We ran r²SCAN+rVV10 on CrMnRb2S4 [Fddd, no. 70] and found that its number of electrons in occupied 4p states per Rb atom is 6.0, its rubidium 4p band centre (filled states only, valence band top at zero) is -10.89 eV, its number of electrons in occupied 3d states per Mn atom is 5.3, its manganese 3d band centre (filled states only, valence band top at zero) is -2.76 eV, its number of electrons in occupied 3d states per Cr atom is 4.9 and its chromium 3d band centre (filled states only, valence band top at zero) is -2.75 eV.